| compound | symmetry | case | functional | remark | result | lab value |
|---|---|---|---|---|---|---|
| CaMgAg(100) surface | Pnma, no. 62 | outermost layer Ca, subsurface Mg | DFT-r2SCAN | - | perpendicular relaxation of the outermost calcium atoms away from the slab's central plane -0.13 Å | - |
| NaLuP₂S₆(011) surface | P1̄, no. 2 | outermost layer S, subsurface Na | DFT-r2SCAN | - | directionally averaged tensile surface stress 0.1 N/m | - |
| Ag₂ZrTe₃(201̄) surface | C2/m, no. 12 | outermost layer Te, subsurface Te and Zr | r2SCAN+rVV10 | - | directionally averaged tensile surface stress 0.5 N/m | - |
| V₂NiRh₅ | I4/mmm, no. 139 | neutral vacancy on the Ni sublattice (v_Ni), in the nickel-rich limit | DFT-r2SCAN | - | unrelaxed E_form 2.33 eV; ΔM_tot -1.1 μ_B | - |
| WMoS4 | P-6m2 | W on Mo's site, in the growth that favours it most | r2SCAN+rVV10 with HSE06 band edges | - | E_form (EF at midgap) 0.03 eV | - |
| B3 beryllium sulphide | - | vacancy on the S sublattice (V_S) | r2SCAN with HSE06 band edges | - | (2+/+) charge transition level above the VBM 2.11 eV; (2+/+) charge transition level below the CBM 1.98 eV; (+/0) charge transition level above the VBM 2.32 eV; (+/0) charge transition level below the CBM 1.77 eV | - |
| La₂Mg₄CoCu(100) surface | Amm2, no. 38 | outermost layer half a layer of LaCo, subsurface Mg | DFT-r2SCAN | - | on-site magnetic moment μ of the outermost Co atoms 0.03 μ_B | - |
| defect chalcopyrite CdAl₂Te₄ | - | Si at the Al position (Si_Al), Wyckoff site 2b, x = 0, y = 0, z = 0.5, growth conditions minimizing the defect formation energy | r2SCAN+rVV10 with HSE06 band edges | - | formation energy in the +1 charge state with the Fermi level at the valence band maximum -0.59 eV; formation energy in the 0 charge state with the Fermi level at the valence band maximum 1.17 eV; formation energy in the -1 charge state with the Fermi level at the valence band maximum 3.15 eV | - |
| Na2S2O6·2H2O | Pnma | (010) surface, ending in H over H (out of NaH), O, Na (out of NaH) and 2 O | DFT-r2SCAN | - | directionally averaged tensile surface stress -0.2 N/m | - |
| Bi6WO12 | R-3 | (11-20) surface, ending in Bi over O and BiO, from the bulk band edges | DFT-r2SCAN | - | conduction band minimum below the vacuum level 2.1 eV | - |
| Ba₂LaSbO₆ | R3̄, no. 148 | Zr at the La position (Zr_La), under the most favorable growth conditions for the defect | r2SCAN with HSE06 band edges | further charges may be stable | formation energy in the +1 charge state with the Fermi level at the valence band maximum -2.70 eV; formation energy in the -1 charge state with the Fermi level at the valence band maximum 5.95 eV; formation energy in the -2 charge state with the Fermi level at the valence band maximum 10.88 eV; formation energy in the -3 charge state with the Fermi level at the valence band maximum 14.70 eV | - |
| altaite (lead(II) telluride) | - | - | r2SCAN+rVV10 | - | E_hull 0.0 meV/atom; E_coh 3.29 eV per atom; density ρ 8.13 g cm⁻³; formation energy with SOC -0.394 eV per atom | cohesive energy = 465 kJ/mol (heats of formation), density = 8.2 g/cm³ (altaite), formation enthalpy = -70.91 kJ/mol, or -0.36749 eV/atom (altaite, 298 K) |